formula & symmetry & functional & net magnetic moment μ [μB per atom] \\
\hline
Al2Be7P2S4Cl6 & C222 & r2SCAN+rVV10 & 0.00 \\